DFT results

1. Ba4AlInSn2Sb2 in Pm: PET-OMAD-S (machine-learned potential) min. optical phonon freq. at Γ (imag. as negative) 43.75 1/cm